According to HSE06-D3(BJ)//r²SCAN+rVV10, the reaction O-SiH2I* + OH → O-SiHI* + H2O (hydrogen abstraction by a radical; following O-H* + SiH2I2 → O-SiH2I* + HI; the grafted Si is bonded to one O of the surface) on α-cristobalite SiO2(101) with 4.9 single silanols per nm² (1.63 nm² cell) (remark: the saddle may be that of another motion) has a calculated band gap of the thin slab at the transition state (surface states included) of 1.85 eV.